DFT results

compound & case & theory & remark & result \\
\hline
an isolated pair of neutral Nb and Te atoms & lowest electronic state found, relative to the separate atoms & scalar-relativistic Hartree-Fock & not checked against measurements & potential energy of interaction with the atoms 1.4 Å apart 57.15 eV; potential energy of interaction with the atoms 1.5 Å apart 38.81 eV; potential energy of interaction with the atoms 1.6 Å apart 26.42 eV; potential energy of interaction with the atoms 1.8 Å apart 10.97 eV; potential energy of interaction with the atoms 2 Å apart 3.494 eV; potential energy of interaction with the atoms 2.2 Å apart 0.151 eV \\
K–Pt pair (neutral atoms, isolated) & state: lowest found, energy reference: free atoms & scalar-relativistic PBE0 & not checked against measurements; lacks spin-orbit coupling, which matters here & potential energy of interaction with the atoms 1 Å apart 144.8 eV; potential energy of interaction with the atoms 1.1 Å apart 91.14 eV; potential energy of interaction with the atoms 1.2 Å apart 57.62 eV; potential energy of interaction with the atoms 1.3 Å apart 36.11 eV; potential energy of interaction with the atoms 1.4 Å apart 22.19 eV; potential energy of interaction with the atoms 1.5 Å apart 13.23 eV \\